Computed values

Calculations on AlSb [F-43m] with r²SCAN+rVV10 yield a mass per unit volume of 4.23 g cm⁻³, a formation energy ΔE_cp relative to the most competing phases of -238 meV atom⁻¹ and a cohesive energy (E_coh) of 3.51 eV atom⁻¹. Experimentally, it has a density of 4.26 g/cm³ (cubic, 298 K) and a cohesive energy of 3.6 eV per atom.

Calculations on Ti2Ni3Be [P63/mmc] with r²SCAN yield a mass per unit volume of 6.58 g cm⁻³, a formation energy ΔE_cp relative to the most competing phases of 28 meV atom⁻¹, a cohesive energy (E_coh) of 4.93 eV atom⁻¹ and a density of states at the Fermi level of 0.97 per eV per atom.

With r²SCAN+rVV10, we obtain for delafossite AgScO2 [R-3m] a mass per unit volume of 5.63 g cm⁻³, a formation energy ΔE_cp relative to the most competing phases of -24 meV atom⁻¹ and a cohesive energy (E_coh) of 5.80 eV atom⁻¹.

Calculations on PtIn6Ga2O8 [Fm-3m] with r²SCAN yield a mass per unit volume of 7.58 g cm⁻³, a formation energy ΔE_cp relative to the most competing phases of -36 meV atom⁻¹ and a cohesive energy (E_coh) of 4.52 eV atom⁻¹.

Calculations on Y4MgS7 [Cm] with r²SCAN+rVV10 yield a mass per unit volume of 3.82 g cm⁻³, a formation energy ΔE_cp relative to the most competing phases of 18 meV atom⁻¹ and a cohesive energy (E_coh) of 5.68 eV atom⁻¹.

Calculations on magnesium tin nitride (MgSnN2) [Pmc21] with r²SCAN yield a mass per unit volume of 5.12 g cm⁻³, a formation energy ΔE_cp relative to the most competing phases of 5 meV atom⁻¹ and a cohesive energy (E_coh) of 4.13 eV atom⁻¹.

With r²SCAN, we obtain for rhombohedral Th2Fe7 [R-3m] a mass per unit volume of 9.86 g cm⁻³, a formation energy ΔE_cp relative to the most competing phases of 35 meV atom⁻¹, a cohesive energy (E_coh) of 4.91 eV atom⁻¹ and a density of states at the Fermi level of 0.76 per eV per atom.

Calculations on Ti3WMo2B4 [Amm2] with r²SCAN yield a mass per unit volume of 8.22 g cm⁻³, a formation energy ΔE_cp relative to the most competing phases of 9 meV atom⁻¹, a cohesive energy (E_coh) of 6.52 eV atom⁻¹ and a density of states at the Fermi level of 0.26 per eV per atom.

With r²SCAN+rVV10, we obtain for RaSbO2Br [Cmcm] a mass per unit volume of 6.58 g cm⁻³, a formation energy ΔE_cp relative to the most competing phases of -56 meV atom⁻¹ and a cohesive energy (E_coh) of 4.52 eV atom⁻¹.

Calculations on rutile chromium dioxide with r²SCAN yield a mass per unit volume of 4.94 g cm⁻³, a formation energy ΔE_cp relative to the most competing phases of -25 meV atom⁻¹, a cohesive energy (E_coh) of 5.24 eV atom⁻¹ and a density of states at the Fermi level of 0.14 per eV per atom. Experiment gives it a density of 4.9 g/cm³ and a cohesive energy of 5.16 eV per atom.

Calculations on Fe4AlGe [C2/m] with r²SCAN yield a mass per unit volume of 7.20 g cm⁻³, a formation energy ΔE_cp relative to the most competing phases of 39 meV atom⁻¹, a cohesive energy (E_coh) of 4.46 eV atom⁻¹ and a density of states at the Fermi level of 0.42 per eV per atom.

Calculations on FeSe2 [Pbca] with r²SCAN yield a mass per unit volume of 7.29 g cm⁻³, a formation energy ΔE_cp relative to the most competing phases of 50 meV atom⁻¹ and a cohesive energy (E_coh) of 3.52 eV atom⁻¹. When FeSe2 (ferroselite, Pnnm) is measured, the density is 7.2 g/cm³ (directly measured, natural mineral).

Calculations on Mg4VO5 [I4/mmm] with r²SCAN+U yield a mass per unit volume of 3.99 g cm⁻³ and a formation energy ΔE_cp relative to the most competing phases of 9 meV atom⁻¹.

With r²SCAN, we obtain for w-BN [P63mc] a mass per unit volume of 3.49 g cm⁻³, a formation energy ΔE_cp relative to the most competing phases of 78 meV atom⁻¹ and a cohesive energy (E_coh) of 6.79 eV atom⁻¹. Measurements on it find a density of 3.47 g/cm³ (wurtzite, calculated from X-ray data). Measurements on BN (phase not stated) find a cohesive energy of 1286.9 kJ/mol (atomization enthalpy at 298 K).

With r²SCAN+rVV10, we obtain for C6H6O8N4 [P-1] a mass per unit volume of 2.11 g cm⁻³, a formation energy ΔE_cp relative to the most competing phases of 562 meV atom⁻¹ and a cohesive energy (E_coh) of 4.57 eV atom⁻¹.

With r²SCAN+rVV10, we obtain for Mg2CdZnS4 [I-42m] a mass per unit volume of 3.31 g cm⁻³, a formation energy ΔE_cp relative to the most competing phases of 36 meV atom⁻¹ and a cohesive energy (E_coh) of 3.62 eV atom⁻¹.

With r²SCAN+rVV10, we obtain for AgIn3Sb2Te2 [C2] a mass per unit volume of 5.77 g cm⁻³, a formation energy ΔE_cp relative to the most competing phases of 33 meV atom⁻¹ and a cohesive energy (E_coh) of 2.93 eV atom⁻¹.

Calculations on MgZn2O3 [Imm2] with r²SCAN+rVV10 yield a mass per unit volume of 4.80 g cm⁻³, a formation energy ΔE_cp relative to the most competing phases of 55 meV atom⁻¹ and a cohesive energy (E_coh) of 4.35 eV atom⁻¹.

Calculations on AgCdInS3 [Cc] with r²SCAN+rVV10 yield a mass per unit volume of 4.86 g cm⁻³, a formation energy ΔE_cp relative to the most competing phases of 17 meV atom⁻¹ and a cohesive energy (E_coh) of 3.35 eV atom⁻¹.

With r²SCAN, we obtain for Pt12Si5 [I4/m] a mass per unit volume of 16.42 g cm⁻³, a formation energy ΔE_cp relative to the most competing phases of 122 meV atom⁻¹, a cohesive energy (E_coh) of 5.96 eV atom⁻¹ and a density of states at the Fermi level of 0.35 per eV per atom. Experimentally, it has a density of 16.11 g/cm³ (β, Ni12P5 type).

Calculations on Rh2O3 [R-3c] with r²SCAN yield a mass per unit volume of 7.96 g cm⁻³, a formation energy ΔE_cp relative to the most competing phases of 7 meV atom⁻¹ and a cohesive energy (E_coh) of 4.75 eV atom⁻¹. In experiments on it, the density is 8.2 g/cm³ (rhombohedral).

With r²SCAN, we obtain for double perovskite strontium aluminum tantalate [Fm-3m] a mass per unit volume of 6.74 g cm⁻³, a formation energy ΔE_cp relative to the most competing phases of -55 meV atom⁻¹ and a cohesive energy (E_coh) of 6.59 eV atom⁻¹.

Calculations on SrRh4Si3 [P4/mmm] with r²SCAN yield a mass per unit volume of 7.29 g cm⁻³, a formation energy ΔE_cp relative to the most competing phases of 28 meV atom⁻¹, a cohesive energy (E_coh) of 5.60 eV atom⁻¹ and a density of states at the Fermi level of 0.34 per eV per atom.

With r²SCAN, we obtain for DyUN2 [R-3m] a mass per unit volume of 12.09 g cm⁻³, a formation energy ΔE_cp relative to the most competing phases of 12 meV atom⁻¹ and a density of states at the Fermi level of 0.38 per eV per atom.

With r²SCAN, we obtain for K2GeSe3 [P-1] a mass per unit volume of 3.37 g cm⁻³, a formation energy ΔE_cp relative to the most competing phases of -14 meV atom⁻¹ and a cohesive energy (E_coh) of 3.21 eV atom⁻¹. Experiment gives K2GeSe3 (P-1) a density of 3.48 g/cm³ (triclinic, directly measured density).

Calculations on YCoGa [Pnma] (non-spin-polarized) with r²SCAN yield a mass per unit volume of 6.93 g cm⁻³, a cohesive energy (E_coh) of 4.27 eV atom⁻¹ and a density of states at the Fermi level of 0.813 per eV per atom.

With r²SCAN, we obtain for Rb2HgSnTe4 [I-42m] a mass per unit volume of 5.55 g cm⁻³, a formation energy ΔE_cp relative to the most competing phases of -21 meV atom⁻¹ and a cohesive energy (E_coh) of 2.50 eV atom⁻¹.

With r²SCAN, we obtain for PdTe5 [P2/m] a mass per unit volume of 6.97 g cm⁻³, a formation energy ΔE_cp relative to the most competing phases of 33 meV atom⁻¹, a cohesive energy (E_coh) of 2.71 eV atom⁻¹ and a density of states at the Fermi level of 0.38 per eV per atom.

Calculations on BaN2 [C2/c] with r²SCAN yield a mass per unit volume of 4.93 g cm⁻³, a formation energy ΔE_cp relative to the most competing phases of -239 meV atom⁻¹, a cohesive energy (E_coh) of 4.55 eV atom⁻¹ and a density of states at the Fermi level of 0.21 per eV per atom.

Calculations on Sm4Cd3 [I4/mmm] with r²SCAN yield a mass per unit volume of 7.83 g cm⁻³, a formation energy ΔE_cp relative to the most competing phases of 10 meV atom⁻¹ and a density of states at the Fermi level of 0.94 per eV per atom.

With r²SCAN+rVV10, we obtain for AgBi [P63/mmc] a mass per unit volume of 10.46 g cm⁻³, a cohesive energy (E_coh) of 2.74 eV atom⁻¹ and a density of states at the Fermi level of 0.419 per eV per atom.

Calculations on LaNi2Al5 [Immm] with r²SCAN yield a mass per unit volume of 4.78 g cm⁻³, a formation energy ΔE_cp relative to the most competing phases of -33 meV atom⁻¹, a cohesive energy (E_coh) of 4.54 eV atom⁻¹ and a density of states at the Fermi level of 0.31 per eV per atom.